Formula & Case & Theory & Seebeck coefficient at 900 K and a carrier concentration of 1e+18 cm⁻³ [μV/K] & Seebeck coefficient at 900 K and a carrier concentration of 1e+19 cm⁻³ [μV/K] & Seebeck coefficient at 900 K and a carrier concentration of 1e+20 cm⁻³ [μV/K] & Seebeck coefficient at 900 K and a carrier concentration of 1e+21 cm⁻³ [μV/K] \\
\hline
β-ZnPrPO & CB electrons & HSE06 hybrid DFT & -716 & -518 & -322 & -136 \\